formula & functional & work of separation [J/m²] & shortest distance across [Å] & interface dipole [eV] \\
\hline
BaAu$_{2}$P$_{4}$ (011) on WSe$_{2}$ (0001) & r²SCAN+rVV10 & 0.344 & 3.09 & 0.468 \\
BaSe$_{3}$ (101) on MgI$_{2}$ (0001) & r²SCAN+rVV10 & 0.225 & 3.46 & 0.194 \\